Computed values

At the HSE level, PbLa4SnS8 in I-4 (carriers: electrons) shows a smallest principal electron effective mass (HSE06) of 0.31 m₀, a me* (HSE06, heaviest direction) of 0.96 m₀, a density of states effective mass for electrons mde with the HSE06 hybrid functional of 0.95 m₀, an assured conduction-band density of states effective mass at the HSE06 level of 0.95 m₀, a HSE06 Fermi surface complexity factor for electrons of 2.2 and an assured electron complexity factor (HSE06) of 2.2.
At the Boltzmann equation in PET-MAD, on a structure that the potential relaxed and DFT didn't level, CuB6Se2 in C2/c (temperature: 300) shows a MLIP-BTE ⟨κ_lat⟩ at room temperature of 3.26 W m⁻¹ K⁻¹, an orientation-averaged phonon thermal conductivity at room temperature excluding phonon-isotope scattering (BTE with MLIP force constants) of 4.32 W m⁻¹ K⁻¹, a mode-averaged relative phonon linewidth ⟨Γ/ω⟩ (MLFF + BTE, 300 K) of 1.97 %, a fractional contribution of the wave-like channel to κph at room temperature from the BTE using a machine-learning potential (MLP) of 8.04 %, a four-phonon scattering fraction for heat-carrying phonons at room temperature (BTE, MLIP) of 4.3 % and a κ-weighted median phonon MFP (MLIP, BTE, 300 K) of 10.8 nm.
According to r²SCAN, Cs4NiPdSbP3 in Imm2 has an average volume per atom of 33.6 A^3/atom.
According to r2SCAN+rVV10, Mg2AgB2 in R-3m has a density of 4.52 g/cc, an energy relative to competing phases of 62 meV/atom, a cohesive energy of 4.01 eV/atom and a density of states at the Fermi level of 0.29 per eV per atom.
According to r²SCAN, the (11-20) surface of BaMg2Bi2 in P-3m1 has a surface energy per unit area of 0.53 J m-2.
At the r2SCAN+rVV10 level, ZrAu3 in Pmmn shows a formation energy of -0.55 eV/atom.
At the HSE level, K5Cu3O4 in P-1 (temperature: 300) shows a c-axis lattice thermal conductivity at room temperature from the Boltzmann transport equation with HSE06 of 0.57 W m⁻¹ K⁻¹.
According to Boltzmann equation in r2SCAN, Rb3Ba4AgHf2Zr2Nb4O24 in Cmm2 (temperature: 300) has an average κL (r2SCAN, 300 K) of 3.21 W m⁻¹ K⁻¹, a r2SCAN BTE phonon thermal conductivity κph in the direction of poorest heat conduction at room temperature of 3.13 W m⁻¹ K⁻¹, a ratio of largest to smallest principal lattice thermal conductivity at room temperature from the phonon Boltzmann equation at the r²SCAN level of 1.07 and a r2SCAN average phonon linewidth-to-frequency ratio at room temperature of 3.3 %.
According to HSE06+D3, AtBr in Pnma has a calculated Eg of 2.00 eV.
According to r²SCAN, Ti2Pd2In in P4/mbm (remark: the magnetic order is undecided) has a net magnetic moment μ of 0.09 μ_B/atom.
When LiGaO2 (Pna21) is measured, the band gap is 5.2 eV and the band gap is 5.6 eV (orthorhombic). According to HSE, β-LiGaO2 has a calculated direct gap Eg^dir of 5.09 eV and a calculated band gap including spin-orbit coupling of 5.09 eV.
At the linear response in r2SCAN level, ZrNbC in P4/nmm (spin-orbit: if heavy) shows an electron-phonon coupling strength from r²SCAN with any correction for spin-orbit interaction of 0.91.